First-principles data

## monoclinic hafnium oxide (P21/c), vacancy-nitrogen pair (V_O–N_O), on O bonded to 4 Hf at 2.20 Å on average and O bonded to 4 Hf at 2.20 Å on average, magnetization 0 μB per cell at charge -1 and 1 μB per cell at charge -2, not the lowest-energy form at charge -2
DD-r2SCAN results
remark: the pair isn't bound at some charges; the host also self-traps holes; such values missed their lab check
photoluminescence linewidth at 0 K for recombination of a valence-band hole with the defect in charge state -2: 0.48 eV

## α-alumina (R-3c), vacancy-yttrium pair (V_O–Y_Al), spin state with total moment 0 μB for defect charge 0 and 1 μB for defect charge -1
DD-r2SCAN results
remark: such values missed their lab check
lattice relaxation energy in charge state 0, starting from the relaxed structure of charge state -1: 1.31 eV
Huang–Rhys factor for lattice relaxation after the charge-state change -1 → 0, evaluated in charge state 0: 23
effective vibrational quantum ħΩ at charge 0 along the generalized coordinate Q between charge states 0 and -1: 46 meV
lattice relaxation energy in charge state -1, starting from the relaxed structure of charge state 0: 1.35 eV
Huang–Rhys factor for lattice relaxation after the charge-state change 0 → -1, evaluated in charge state -1: 24
effective vibrational quantum ħΩ at charge -1 along the generalized coordinate Q between charge states 0 and -1: 48 meV

## amorphous InGaZnO4 of low density (5.24 g/cm³), O atom (neighbours Ga at 1.86 Å (which has 4 O), Ga at 2.02 Å (5 O), In at 2.24 Å (6 O), In at 2.37 Å (5 O); 3.37 Å from the defect) at an O vacancy (charge 0; the missing O was bonded to 2 Ga and 1 Zn; nearest metals Zn at 1.5 Å, Ga at 1.5 Å, Ga at 2.6 Å, In at 3.3 Å and In at 3.8 Å), 1 eV broadening, energy scale calibrated to ZnO's measured peak
r2SCAN with a full core hole results
remark: not checked against measurements; a learned potential made the glass; includes a lasting rearrangement of the glass
σ_peak (O K-edge absorption, 1st of 3 peaks): 1.00 Mb
O K-edge absorption cross section at the 2nd of 3 peaks: 0.77 Mb
O K-edge absorption cross section at the 3rd of 3 peaks: 0.78 Mb

## (100)-oriented Si0.5Ge0.5 with a 2×1 surface whose dimer atoms each carry one Cl, etch step (*Si)GeCl3 → *SiCl + GeCl2(g) (GeCl2 leaving; once the site has reacted with 2 Cl2), at the Ge that starts bonded to Cl at 2.18, Cl at 2.18, Cl at 2.20, Cl at 2.77 and Si at 2.53 Å, whose 2.18 Å bond breaks, whose 2.53 Å bond breaks, 1.22 nm² cell
transition-state theory on r2SCAN+rVV10 results
remark: this method missed its lab check on barriers; a lower path may exist; includes the strain of a crowded layer; one random arrangement of the alloy
base-10 logarithm of the rate constant k (s⁻¹) for crossing the activation barrier at 25 °C: 6.1
base-10 logarithm of the rate constant k (s⁻¹) for crossing the activation barrier at 250 °C: 9.0
base-10 logarithm of the rate constant k (s⁻¹) for crossing the activation barrier at 600 °C: 10.6

## a-InGaO (In:Ga = 2:1), In atom (bonded to 6 O; 3.38 Å from the defect) at interstitial H (charge +1; as a hydroxyl; nearest metals Ga at 2.3 Å, In at 2.4 Å, Ga at 2.6 Å, In at 3.0 Å and In at 3.4 Å)
r²SCAN results
remark: such values missed their lab check, which had only other elements; a learned potential made the glass
quadrupole coupling constant C_Q of ¹¹⁵In: 339 MHz
quadrupole asymmetry parameter η: 0.31

## romarchite (tin monoxide), yttrium replacing tin (Y_Sn), charge +1, atom: Sn with 4 O at 2.18 to 2.22 Å, 3.8 Å from the defect
r²SCAN results
ground-state Bader charge of Sn: 1.29 e
change in Sn Bader charge relative to the perfect crystal: -0.03 e

## CaMgSi2O6 (amorphous), one H2O molecule, most stable location in one simulation box, center-to-nearest-atom distance in undisturbed glass: 2.16 Å, shortest contact: H···O 1.51 Å
r2SCAN on r2SCAN+rVV10 geometries results
remark: not checked against measurements; a learned potential made the glass; bonds of the glass change; for the intact gas, which may also react with the glass
incorporation energy E_inc (free-gas reference, negative means bound): -0.83 eV

## NiF2 (110), reaction Ni* + F* + HNMe2(g) → Ni(NMe2)* + HF(g) at a top Ni atom (originally bonded to 5 F), surface area of 1.20 nm² per cell
RPBE//r2SCAN+rVV10 results
remark: not checked against measurements
reaction energy for uptake of the ligand: 1.59 eV

## 1T-PtS2 monolayer, free-standing, with adjacent upper-face and lower-face S vacancies at minimum separation and one Sr atom
HSE06+rVV10 on r2SCAN+rVV10 geometries results
remark: not checked against measurements; the empty opening is metastable
through-sheet diffusion barrier from where the atom lands: 2.42 eV

## beta-gallium oxide, iridium replacing gallium (Ir_Ga), Ga site in a shell of 6 O, mean radius 2.00 Å, charge states +2 and +1 with net moments of 2 μB and 1 μB respectively
HISS results
remark: such values missed their lab check
vertical emission energy for radiative electron capture at charge state +2: 3.11 eV
vertical electron photoionization energy of the defect in charge state +1: 4.82 eV

## a-InGaO (In:Ga = 1:2), O atom (bonded to 3 Ga at 1.88 to 1.91 Å), melt-quench model no. 4, without defects
LAK on r2SCAN geometries results
remark: such values missed their lab check; a learned potential made the glass
¹⁷O quadrupole coupling C_Q (eQV_zz/h): 5.83 MHz

## SiH(CH3)3 adsorbed on Mo(110) precovered with 2.3 (Cp) per nm², 1.75 nm² cell
optB88-vdW//rev-vdW-DF2 results
remark: the same calculation in rev-vdW-DF2 missed its lab check on clean surfaces; an adsorbed state may be short-lived
E_ad (negative = bound): -0.81 eV

## Co (P63/mmc), step along [0001] on the (10-10) surface, unreconstructed, terrace ending in a close pair of planes, one layer high, from the vicinal (3-1-20) surface with terraces 6.1 Å wide, second lowest-energy edge termination in PBEsol, whose least coordinated atom is Co with 5 neighbours, for the Co atom with 10 neighbours within 2.92 Å
PBEsol results
displacement u_⊥ from the bulk lattice site (normal to the vicinal plane, positive outwards): 0.03 angstrom
mean signed deviation of bond lengths from their bulk values: -0.3 %
occupied d-band center relative to the Fermi level: -2.14 eV
atomic magnetic moment: 1.67 μ_B

## gas-phase ligand exchange SiH2F2 + SiH4 → 2 SiH3F
PBE0-D3(BJ)//ωB97X-D3(BJ) results
remark: not checked against measurements
enthalpy of activation at 298 K (singlet pathway, from separated reactants): 155.1 kJ/mol

## breaking of the Zn-Te bond in a cluster model of ZnTe, Zn(OH)(H2O)2-TeH, on reaction with H3PO4 in the aqueous phase, explicit solvation by 3 further H2O, 1 mol dm⁻³ etchant, mechanism in which the metal first coordinates the new ligand
ωB97M-V/C-PCM//B3LYP-D4 results
remark: this method missed its lab check; the change with temperature is unreliable; the metal has fewer neighbors than in many solids, so may react far more easily than its film; the metal may hold too few waters; ωB97M-V's barriers on metals are below measured ones
log₁₀(k_TST/s⁻¹) per bond (80 °C, [etchant] = 1 M): 5.2
log₁₀(k_TST/s⁻¹) per bond (160 °C, [etchant] = 1 M): 6.6

## a-GaZnO (Ga:Zn = 5:1), O atom (bonded to 2 Ga and 1 Zn; 3.78 Å from the defect) at interstitial H (charge -1; as H on metal; nearest metals Ga at 1.6 Å, Ga at 2.7 Å, Ga at 3.2 Å, Ga at 3.2 Å and Zn at 3.4 Å)
HSE06 on r2SCAN geometries results
remark: such values missed their lab check; a learned potential made the glass; usually not the lowest form at this charge; includes a lasting rearrangement of the glass
¹⁷O quadrupole coupling C_Q (eQV_zz/h): 4.96 MHz

## a-GaZnO (Ga:Zn = 2:1), Ga atom (bonded to 4 O at 1.81 to 1.87 Å) (the 3rd highest in coupling of 4 such), melt-quench model no. 6, without defects
r2SCAN with semicore states results
remark: such values missed their lab check; a learned potential made the glass
⁷¹Ga quadrupole coupling constant (C_Q): -14.5 MHz

## a-GaZnO (Ga:Zn = 1:5), H atom (neighbours Ga at 1.61 Å (which has 3 O), Zn at 1.92 Å (3 O); nearest O at 2.77 and 2.78 Å) at an O vacancy holding one H (charge 0; as H on metal; the missing O was bonded to 2 Ga and 1 Zn; nearest metals Ga at 1.7 Å, Zn at 2.0 Å, Ga at 2.9 Å, Zn at 3.0 Å and Zn at 3.3 Å)
LAK on r2SCAN geometries results
remark: a learned potential made the glass; it may ionize in a larger cell; this form is never the stable one in HSE06
spin-up minus spin-down s-electron count in the atomic PAW sphere: 0.005 electrons

## a-InZnO (In:Zn = 2:1), O atom (bonded to 3 In and 1 Zn; 2.60 Å from the defect) at an O vacancy (charge +2; the missing O was bonded to 4 In and 1 Zn; nearest metals Zn at 2.3 Å, In at 2.4 Å, In at 2.4 Å, In at 2.5 Å and In at 2.8 Å)
r²SCAN results
remark: such values missed their lab check; a learned potential made the glass; includes a lasting rearrangement of the glass
¹⁷O quadrupole coupling C_Q (eQV_zz/h): -1.22 MHz
quadrupole asymmetry parameter η: 0.60

## W(110) with 3.5×10¹⁴ cm⁻² Br adsorbed on the terrace, etch step *WBr4 + *Br → WBr5(g) (the W is an adatom, and takes Br from the terrace), surface area of 1.13 nm² per cell
r2SCAN+rVV10 results
remark: not checked against measurements; a structure isn't fully relaxed; other bonds change too; the open-shell product is less sure
product desorption energy from the most stable adsorption geometry found: 6.53 eV

## reaction cyclo[CCCHCHCH]* → CHCHCHCC* on Al/Cu-terminated η2-CuAl(001) (axes b < c < a)
rev-vdW-DF2 results
remark: not checked against measurements; the surface itself rearranges
reaction energy with each species adsorbed separately: 1.26 eV

## interstitial O near SiO2-covered polar faces of Al0.25Ga0.75N, 0.4 Å into the amorphous SiO2 from interface 2, the N face, (000-1), of Al0.25Ga0.75N against SiO2, bonded to 1 N + 1 Si at charge +1, bonded to 1 Al + 1 Ga + 1 Si at charge -2
HISS results
remark: one site in one model; a metastable level in HSE06; not converged with the cell's size; the same calculation in HSE06 missed its lab check
ε(-1/-2) − E_VBM, Al0.25Ga0.75N: 3.03 eV

## amorphous mixed oxide of indium, gallium and zinc in the atomic proportions 1:1:2, In atom (bonded to 5 O; to 6 O without the defect; 4.00 Å from the defect) at an O vacancy (charge +2; the missing O was bonded to 1 Ga and 2 Zn; nearest metals Zn at 2.4 Å, Zn at 2.5 Å, Ga at 3.0 Å, Zn at 3.1 Å and Ga at 3.3 Å)
LAK on r2SCAN geometries results
remark: such values missed their lab check, which had only other elements; a learned potential made the glass
quadrupole coupling constant C_Q of ¹¹⁵In: 171 MHz

## gaseous Au(C2H4), name: (ethylene)gold
G0W0@ωB97X-D3(BJ)//ωB97X-D3(BJ) results
remark: not checked against measurements
binding energy of occupied level 13, counted from the highest, with levels of like energy grouped: 25.4 eV